1. Mg3S2Se (space group P-3m1), -1% biaxial strain in the (11-20) plane: LDA lowest optical phonon frequency at Γ (imaginary shown as negative) 117.5 cm^-1, ε∞ (isotropic average) 5.886
2. WMn (space group Cmmm), +2.25% shear strain between [100] and [001]: vdW-DF-cx electronic density of states at the Fermi level N(EF) 0.842 states/eV per atom, Fermi velocity averaged over the Fermi surface 4.493 10⁵ m/s, spin polarization near EF 40.49 %, maximum spin magnetic moment on a single atom 1.413 μ_B, strain energy per atom 2.780 meV per atom, shear stress 2.917 GPa